First-principles data

When the aqueous cleavage of the Si-Si bond of SiH(OH)-SiH2 in the ring SiH(OH)(SiH2)4 (a cluster model of amorphous silicon) by F⁻ (3 additional explicit H₂O, etchant at 1 mol L⁻¹, associative reaction path) is calculated with r2SCAN-D4/SMD//B3LYP-D4 (remark: this method missed its lab check), the Gibbs free energy of the product complex relative to the separated reactants at 25 °C is -63.9 kJ mol⁻¹. We ran ωB97M-V//ωB97X-D3(BJ) on the reactant-side complex (gas-phase oxidative addition, CuI + SiH2Cl2 → CuH(SiHCl2)I) (singlet spin state) (remark: not checked against measurements) and found that its relative enthalpy at 298 K (vs. separated reactants) is -71.8 kJ mol⁻¹. When Li_i in zinc-blende InP (chemical potentials referenced to the elemental phases) is calculated with rev-vdW-DF2 with HSE06 band edges (remark: a lower state may be missing; not checked against measurements), the midgap formation energy is -0.81 eV and the thermodynamically stable charge state at EF = E_VBM + Eg/2 is 1 e. We ran HSE06 (relaxed in HSE06) on substitutional N on the O site in amorphous In-Zn-O (In:Zn = 1:5) (at an O site with original Zn–O bond lengths of 1.96, 1.99, 2.01 and 2.09 Å) (remark: a learned potential made the glass; not checked against measurements, and a related check on crystals missed; one site in one model) and found that its effective electron correlation energy (U) is -0.32 eV.